Computed values

At the G₀W₀@r2SCAN, with the vacuum from r2SCAN level, the (100) olivine-type cadmium orthogermanate surface (space group Pnma) shows an E_vac − E_CBM (G0W0, most stable face) of 4.19 eV and a G0W0 ionization potential of the most stable surface of 7.44 eV. At the G₀W₀@r2SCAN, with the vacuum from r2SCAN level, the (001) surface of BaLu2O4 (space group Pnma) (remark: about 1.8 eV less on a face of like energy) shows an E_vac − E_CBM (G0W0, most stable face) of 0.88 eV and a G0W0 ionization potential of the most stable surface of 6.29 eV.